Simulation summary

At the HISS level, intact Si–O bond near the amorphous SiO2/amorphous InGaZnO4 interface (0.1 Å into the amorphous InGaZnO4 from interface 2, total charge 0, reaction: Si-O + H2O → Si-OH + H-O) (remark: one path at one site in one model; not checked against measurements) shows a ΔE‡ (forward) of 1.61 eV.
At the RPA+rSE@PBEsol//r2SCAN+rVV10 level, HfCl4 adsorbed on fluorinated β-Ga2O3(010), with 2.9 terminal F and 8.7 bridging F per nm² (coverage 0.73 per nm², intact) (remark: not checked against measurements; the surface is metastable, as it has a lower form; at best metastable, as a reacted form is lower in r2SCAN+rVV10; a bond of the surface opens) shows a ΔE_ads (negative means binding) of -2.37 eV.
At the HSE06 ΔSCF on r2SCAN+rVV10 geometries level, a surface O atom (bonded to H and 3 Y; 0.1 Å below the surface's top heavy atom; one of 3 alike) of hydroxylated bixbyite Y2O3(111) surface with 3.1 bridging OH groups per nm² (remark: its lab check passed, but had no case like this) shows an O 1s BE (vs. E_vac, one-point calibration to experiment) of 535.93 eV and an O 1s chemical shift referenced to the substrate's own O 1s line of 3.12 eV.
At the transition-state theory on rev-vdW-DF2//r2SCAN+rVV10 level, the reaction HfCp(NMe2)3 → Hf(C5H5)(NMe2)2* + NMe2* (HfCp(NMe2)3 = (cyclopentadienyl)tris(dimethylamido)hafnium) at a full inhibitor layer of trimethylamine (bound by NMe3 → C3H8N* + ½ H2; 3.4 per nm²) on bare tungsten(110) (cell footprint 1.48 nm², gas pressure set to 10 Pa) (remark: not checked against measurements; from a constrained structure, not a true saddle; the final products' energy is unknown; with estimated vibrations) shows a lg(r_net / s⁻¹) per site, competing pathways excluded, T = 150 °C of -47.2, a lg(r_net / s⁻¹) per site, competing pathways excluded, T = 250 °C of -39.5 and a lg(r_net / s⁻¹) per site, competing pathways excluded, T = 350 °C of -34.3.
According to r2SCAN on HSE06 geometries, a nearest-neighbor As_Si–V_O pair in low quartz (silica) (charge 0, spin 1/2, about C1 symmetry, nucleus: O with 1 Si at 1.62 Å and 1 As at 1.78 Å, 3.91 Å from the atom with the most spin) has a ¹⁷O nuclear quadrupole coupling e²Qq/h of -6.73 MHz and a Voronoi spin population of the atom of 0.012 electrons.
At the LAK on r2SCAN geometries level, an O atom (neighbours Ga at 1.89 Å (which has 3 O), Zn at 1.99 Å (4 O), In at 2.16 Å (6 O), In at 2.39 Å (5 O); 3.27 Å from the defect) at an O vacancy (charge +1; the missing O was bonded to 1 In, 1 Ga and 1 Zn; nearest metals Ga at 1.7 Å, In at 2.2 Å, Zn at 3.0 Å, Zn at 3.4 Å and Zn at 3.8 Å) in amorphous InGaZnO4 of low density (5.24 g/cm³) (remark: not checked against measurements; a learned potential made the glass; this form is never the stable one in HSE06) shows a ¹⁷O isotropic hyperfine coupling constant of -30.7 MHz, a smallest-magnitude principal value of the ¹⁷O hyperfine tensor of -20.2 MHz, an intermediate-magnitude principal value of the ¹⁷O hyperfine tensor of -20.6 MHz and a ¹⁷O hyperfine principal value (largest in magnitude) of -51.3 MHz.
According to r2SCAN+rVV10, a free-standing (-111) film of 5 cation layers cut from monoclinic (P21/c) HfO2 (with 5 H2O taken up on each face per 44 Å² cell) (remark: the same calculation in HSE06 missed its lab check; some molecules are loosely bound and turn easily; sensitive to the arrangement of H; the k-mesh can miss a band edge) has a mean bulk-based ionization potential (IP) of the top and bottom surfaces of 6.55 eV.
At the r2SCAN+rVV10 level, a Mo atom (in ClMoO2; bonded to 2 O and Cl, and to O of the surface) of the adsorbed product of the step O-H* + MoO2Cl2 → O-MoO2Cl* + HCl on TiN(111) with a complete O monolayer at the would-be N positions and 1/3 ML of H bound to O (areal coverage of 1.08 per square nanometer) (remark: an idealized termination; the product may have lower forms) shows a length of the Mo–O bond of 1.70 Å, a length of the Mo–Cl bond of 2.25 Å, a bond length between adsorbate Mo and surface O of 1.91 Å and a height above the topmost non-hydrogen atom of the adsorbate-free surface of 2.0 Å.
At the r2SCAN+rVV10 level, the etch reaction Co(s) + 2 HCl(g) + 2 NH3(g) → CoCl2(NH3)2(g) + H2(g) of bulk Co (P63/mmc) (remark: another spin state is close in energy) shows an overall reaction energy, normalized per atom removed of -1.44 eV.
At the RPBE//r2SCAN+rVV10 level, the etch step HBr(g) → Br (on 1 Ir) + H (on 1 O) (HBr splitting its H-Br bond, starting over Ir and O) on Ir(111), with a quarter layer of O in fcc hollows (2×2) (surface unit cell of 1.02 nm²) (remark: not checked against measurements) shows a pre-reaction adsorption energy, negative for a bound state of 0.01 eV and an E(product) − E(separated reactants) of -0.69 eV.
At the DFT-r2SCAN level, the Mo/O/Mo sandwich with bcc (110) leads and an O coverage of 3.6 atoms/nm² (stack given from the bottom upwards, close-packed rows aligned) (remark: an idealized interface) shows an areal Bader charge density of the O of -4.3 e/nm².
According to ωB97M-V//ωB97X-D3(BJ), the BH⁺ + I dissociation pathway of isolated BHI⁺ (remark: not checked against measurements) has a ΔE of dissociation at 0 K of 5.19 eV.
According to a collision-limit estimate on PBE0-D3(BJ), the gas-phase reaction GaMe2(OH) → GaMe2 + OH (remark: not checked against measurements) has an upper limit of log10 k∞ (k∞ in s⁻¹) at 200 °C of -31.0, an upper limit of log10 k∞ (k∞ in s⁻¹) at 300 °C of -22.5 and an upper limit of log10 k∞ (k∞ in s⁻¹) at 400 °C of -16.6.
At the r2SCAN-D4//ωB97X-D3(BJ) level, the gas-phase dissociative electron attachment e⁻ + SiH(NEt2)2 → Si(NEt2)2 + H⁻ (remark: not checked against measurements) shows a thermodynamic threshold (T = 0 K) of 1.41 eV.
At the LDA on r2SCAN geometries level, slip by 1/6[11-2] on (111) in TiAl (P4/mmm) (under 3% tensile strain along the plane's normal, counting the work against that constant stress) (remark: not checked against measurements) shows an unstable stacking fault energy γ_usf with relaxation only normal to the slip plane of 284 mJ/m² and a γ-surface energy at the full slip vector, atoms relaxed only perpendicular to the slip plane of 186 mJ/m².
At the PBEsol ΔSCF on r2SCAN geometries level, C on N's site in Si2N2O (Cmc21) (charge -1, atom: O with 2 Si at 1.60 to 1.65 Å, 2.8 Å from the defect) (remark: such values missed their lab check) shows an O 1s XPS chemical shift relative to the defect-free host of -0.96 eV.